DFT results

layered hexagonal MgMoN2, temperature: 300, doping: 20 by a constant relaxation time in r²SCAN with spin-orbit coupling => S (n-type, 10²⁰ cm⁻³, 300 K, constant τ) -216 μV K⁻¹, Seebeck coefficient at 300 K and a hole concentration of 10²⁰ cm⁻³ in the constant relaxation time approximation 72 μV K⁻¹
HgNO2 (#14), temperature: 300, doping: 20 by a constant relaxation time in r²SCAN with spin-orbit coupling => S (n-type, 10²⁰ cm⁻³, 300 K, constant τ) -236 μV K⁻¹, Seebeck coefficient at 300 K and a hole concentration of 10²⁰ cm⁻³ in the constant relaxation time approximation 179 μV K⁻¹
KAlSb4 (#62), temperature: 300, doping: 20 by a constant relaxation time in r²SCAN with spin-orbit coupling => S (n-type, 10²⁰ cm⁻³, 300 K, constant τ) -64 μV K⁻¹, Seebeck coefficient at 300 K and a hole concentration of 10²⁰ cm⁻³ in the constant relaxation time approximation 66 μV K⁻¹
RuGa3 (#136), temperature: 300, doping: 20 by a constant relaxation time in r²SCAN with spin-orbit coupling => S (n-type, 10²⁰ cm⁻³, 300 K, constant τ) -163 μV K⁻¹, Seebeck coefficient at 300 K and a hole concentration of 10²⁰ cm⁻³ in the constant relaxation time approximation 118 μV K⁻¹
AuInSe2 (#121), temperature: 300, doping: 20 by a constant relaxation time in r²SCAN with spin-orbit coupling => S (n-type, 10²⁰ cm⁻³, 300 K, constant τ) -64 μV K⁻¹, Seebeck coefficient at 300 K and a hole concentration of 10²⁰ cm⁻³ in the constant relaxation time approximation 215 μV K⁻¹
epsilon-CoSi, temperature: 300, doping: 20 by a constant relaxation time in r²SCAN => S (n-type, 10²⁰ cm⁻³, 300 K, constant τ) -1 μV K⁻¹, Seebeck coefficient at 300 K and a hole concentration of 10²⁰ cm⁻³ in the constant relaxation time approximation 21 μV K⁻¹
sulvanite Cu3VS4, temperature: 300, doping: 20 by a constant relaxation time in r²SCAN => S (n-type, 10²⁰ cm⁻³, 300 K, constant τ) -286 μV K⁻¹, Seebeck coefficient at 300 K and a hole concentration of 10²⁰ cm⁻³ in the constant relaxation time approximation 210 μV K⁻¹